Computed values

compound; symmetry; functional; electron MFP at 300 K from r²SCAN [nm]
TaNb5InSb; Pmm2, No. 25; phonons alone in r²SCAN, at 300 K; 1.0
HfZnGa2; P4/mmm, No. 123; phonons alone in r²SCAN, at 300 K; 16.5